Computed values

Compound & Space group & System & Method & Remark & γ$_{surf}$ [J m-2] \\
\hline
(11-20) NbSiC$_{2}$ surface & R3m & d$_{slab}$ = 4.8 Å & PET-OMAD-S (machine-learned potential) & - & 2.00 \\
(11-20) ordered Hf$_{0.5}$Zr$_{0.5}$ surface & P-6m2 & d$_{slab}$ = 16.1 Å & DFT (PBE) & - & 1.74 \\
(10-10) AlGaInAs$_{3}$ surface & P6$_{3}$mc & d$_{slab}$ = 7.1 Å & DFT (PBEsol) & - & 0.54 \\
(100) ordered Sn$_{0.5}$Si$_{0.5}$O$_{2}$ surface & P-42$_{1}$m & d$_{slab}$ = 8.9 Å & r2SCAN+rVV10 & doubtful: it includes the strain energy of another functional's geometry & 1.40 \\